DFT results

| formula | space group | case | theory | remark | result |
|---|---|---|---|---|---|
| gas-phase reaction Pb(OEt)4 → PbH(OEt)3 + MeCHO | - | - | PBE0-D3(BJ) | not checked against measurements | reaction enthalpy at 298 K 51.1 kJ/mol; reaction entropy at 298 K and 1 bar 178 J/(mol K) |
| bond-breaking step that turns adsorbed SiFCH3 into adsorbed SiCH3 plus fluorine adatom on Co/Si-terminated CoSi(100) | - | - | RPBE//rev-vdW-DF2 | not checked against measurements | reaction energy (each species adsorbed separately) 0.33 eV |
| cubic Ir | Fm-3m | substrate-free layer, 0.89 nm thick, parallel to the (111) plane, 4-atomic-layer film with current flowing along [10-1] at 300 K | PBEsol on rescaled r2SCAN geometries | not checked against measurements | ballistic conductance per width (Fermi level shifted by -0.2 eV) 20.8 G₀/nm; ballistic conductance per width (Fermi level shifted by -0.1 eV) 20.1 G₀/nm; ballistic conductance per width (Fermi level shifted by +0.1 eV) 18.7 G₀/nm; ballistic conductance per width (Fermi level shifted by +0.2 eV) 19.4 G₀/nm |
| gaseous nacnac | - | name: the neutral radical of the N,N'-dimethyl-2,4-pentanediiminato ligand | ωB97X-D3(BJ) | - | shortest C-H bond length 1.093 Å; longest C-H bond length 1.106 Å; shortest C-N bond length 1.301 Å; longest C-N bond length 1.448 Å; shortest C-C bond length 1.436 Å; longest C-C bond length 1.518 Å |
| gaseous OMCTS | - | name: octamethylcyclotetrasiloxane | binary-encounter-Bethe (BEB) theory on Hartree-Fock orbitals with an ωB97M-V threshold | not checked against measurements | total electron-impact ionization cross section at 70 eV 38.2 Å²; total electron-impact ionization cross section at 100 eV 37.7 Å²; total electron-impact ionization cross section at 200 eV 30.3 Å²; total electron-impact ionization cross section at 500 eV 17.9 Å²; total electron-impact ionization cross section at 1000 eV 10.9 Å² |
| aqueous [Al(C2H3O2)2(H2O)4]⁺ | - | octahedral, singlet, ligand bound by 2 carboxyl O; ligand, in any protonation state: acetate | ωB97M-V/SMD//B3LYP-D4 with 12 explicit outer waters | - | total intrinsic atomic orbital charge on the outer waters 0.37 e |
| the gas-phase reaction Sn(SiMe3)4 → Sn(SiMe3)3 + SiMe3 | - | - | ωB97M(2)//PBE0-D3(BJ) | - | bond dissociation enthalpy at 298 K 288.8 kJ/mol |
| H-saturated Si(100)-2×1 (two H per dimer, one on each Si) | - | gain peak (mostly the rock of CH3 bonded to O) in the infrared difference spectrum (after less before, reacting groups only, field normal to the surface, 20 cm-1 line width) of the step Si-H* + Si(nPr)(OMe)3 → Si-Si(nPr)(OMe)2* + MeOH, lateral cell size 1.2 nm² | r2SCAN+rVV10 | the product may have lower forms | harmonic wavenumber 1191 cm-1 |
| hydroxylated α-cristobalite SiO2(101) with 4.9 single silanols per nm² | - | reaction O-Hf(NEt2)3* + NH3 → O-Hf(NH2)(NEt2)2* + HNEt2 (co-reactant's ligand exchange; following O-H* + Hf(NEt2)4 → O-Hf(NEt2)3* + HNEt2; the grafted Hf is bonded to one O and one OH of the surface), 1.63 nm² slab cell | transition-state theory on HSE06-D3(BJ)//r2SCAN+rVV10 | r2SCAN+rVV10 missed its lab check on barriers; a higher saddle may lie on the way; a lower path may exist | log10 of the rate of crossing the barrier in s⁻¹ (from the gas at 1 Torr, per free site, 100 °C) -3.6; log10 of the rate of crossing the barrier in s⁻¹ (from the gas at 1 Torr, per free site, 200 °C) -2.4; log10 of the rate of crossing the barrier in s⁻¹ (from the gas at 1 Torr, per free site, 300 °C) -1.6; log10 of the rate of crossing the barrier in s⁻¹ (from the gas at 1 Torr, per free site, 400 °C) -1.1; log10 of the rate constant of crossing the barrier in s⁻¹ (from the adsorbed state, 100 °C) -0.9; log10 of the rate constant of crossing the barrier in s⁻¹ (from the adsorbed state, 200 °C) 1.9 |
| gas-phase dissociative electron attachment e⁻ + Rh(MeCp)(CO)2 → Rh(CO)2⁻ + MeCp | - | - | B2GP-PLYP-D3(BJ)//ωB97X-D3(BJ) | not checked against measurements | thermochemical threshold energy at 0 K 1.56 eV |
| amorphous gallium zinc oxide with an atomic Ga:Zn ratio of 1:1 | - | Ga atom (bonded to 4 O; 3.48 Å from the defect) at interstitial H (charge +1; as a hydroxyl; nearest metals Zn at 2.3 Å, Zn at 2.4 Å, Zn at 2.5 Å, Zn at 2.8 Å and Zn at 3.2 Å) | LAK on r2SCAN geometries | such values missed their lab check; a learned potential made the glass | quadrupole coupling C_Q of ⁷¹Ga -7.4 MHz |
| perovskite modification of CaZrO3 | - | +1% biaxially strained (001) film, P21/m structure, pseudo-cubic axes a ≤ b, single-domain fixed-strain response at 0 K | DFT-LDA | not checked against measurements | permittivity between fields of ±1 MV/cm (normal to the film) 27.0; polarization induced by 1 MV/cm (normal to the film) 2.30 μC/cm²; energy density stored at 1 MV/cm (normal to the film) 1.13 J/cm³ |
| bare Ru(0001) slab | - | reaction [C6H5N]H* + Ru(dmpd)2 → [C6H5N]Ru(dmpd)* + Hdmpd (Ru(dmpd)2 = bis(2,4-dimethylpentadienyl)ruthenium) at a full inhibitor layer of aniline (bound by aniline → C6H6N* + ½ H2; 1.9 per nm²), 1.57 nm² supercell, gas pressure 10 Pa | transition-state theory on rev-vdW-DF2//r2SCAN+rVV10 | not checked against measurements; a spectator ligand has slipped on or left its metal; with estimated vibrations | log10 of the net rate per site in s⁻¹, ignoring competing reactions (150 °C) -17.3; log10 of the net rate per site in s⁻¹, ignoring competing reactions (250 °C) -14.5; log10 of the net rate per site in s⁻¹, ignoring competing reactions (350 °C) -12.6 |
| amorphous In-Ga-Zn oxide (In:Ga:Zn = 4:2:3) | - | O atom (bonded to 1 In, 1 Ga and 1 Zn; 2.91 Å from the defect) at an O vacancy (charge 0; the missing O was bonded to 3 In; nearest metals In at 1.6 Å, In at 2.0 Å, In at 2.2 Å, Ga at 3.0 Å and Zn at 3.2 Å) | HSE06 on r2SCAN geometries | such values missed their lab check; a learned potential made the glass; the sign means little, as η is near 1 | quadrupole coupling C_Q of ¹⁷O -5.26 MHz |
| amorphous TiO2 surface bearing 4.1 OH groups per nm² | - | reaction Ru(tmm)(CO)3 → Ru(tmm)(CO)2* + CO (Ru(tmm)(CO)3 = tricarbonyl(trimethylenemethane)ruthenium) at a full inhibitor layer of ethanol (bound by EtOH + OH* → C2H5O* + H2O; 4.1 per nm²), 1.46 nm² supercell, gas pressure 10 Pa | transition-state theory on r2SCAN+rVV10 | not checked against measurements; one patch of a glass that a learned potential made; with estimated vibrations | log10 of the net rate per site in s⁻¹, ignoring competing reactions (150 °C) -17.5; log10 of the net rate per site in s⁻¹, ignoring competing reactions (250 °C) -14.3; log10 of the net rate per site in s⁻¹, ignoring competing reactions (350 °C) -12.1 |
| gas-phase reaction e + InCl(NH2) → NH2⁺ + InCl + 2e | - | - | B2GP-PLYP-D3(BJ)//ωB97X-D3(BJ) | not checked against measurements | thermochemical threshold energy at 0 K 11.93 eV |